DFT results

NaRb2TlBr6 (#148)
functional: r2SCAN
enthalpy of formation: -1.5 eV atom⁻¹

Ca3ZnO4 (#65)
functional: AM05
enthalpy of formation: -2.6 eV atom⁻¹

Cs2Te5 (#12)
functional: r2SCAN
enthalpy of formation: -0.7 eV atom⁻¹

ZnIn2O4 (#63)
functional: HSE06
enthalpy of formation: -1.4 eV atom⁻¹